Computed values

Formula	Case	Method	Remark	Result
transition state of the gas-phase abstraction Al(CH3CH(CH3)O)(CH3)2 + CH3 → Al(CH3C(CH3)O)(CH3)2 + CH4	reaction path with spin multiplicity 2	ωB97X-D3(BJ)	-	magnitude of the imaginary vibrational frequency 1354 cm⁻¹; sum of Hirshfeld charges on the atoms of the first reactant 0.03 e; Nα − Nβ on the first reactant fragment 0.44
3.5 C atoms/nm² at the interface between MnP-type NiSi(010) and MnP-type NiSi(010)	stacking from bottom to top, close-packed rows parallel	DFT-PBEsol	the same calculation in r2SCAN missed its lab check; an idealized interface; the parted faces rebuild	separation energy per unit area at the weakest plane 3.65 J m⁻²